First-principles data

* As1 Te1 Ti1(0 0 1) in #71, slab: large: BEEF-vdW, on RPBE's structures BEEF-vdW sulfur adsorption energy E_ads -1.54 eV